{"formula": "hafnium titanium nitride (Hf₂TiN)", "sg": "P6₃/mmc", "case": "(10-10) surface plane", "xc": "r2SCAN", "remark": "on (10−10), next to Hf and Ti", "r2SCAN energy of H₂O fragments coadsorbed on neighboring sites [eV]": -4.00}